Calculated properties

compound, system, method, remark, "passivation reaction energy at the midgap Fermi level of amorphous InGaZnO4, chemical potential set by H2 molecules (negative if exothermic) [eV]"
O vacancy with 2 added H near the a-SiO2/a-InGaZnO4 interface (model 2), 5.7 Å from interface 2 on the amorphous SiO2 side, HISS, one site in one model; the passivant doesn't stay bonded at the defect; includes a wider rearrangement of the stack; an unsure charge correction; not checked against measurements, -3.24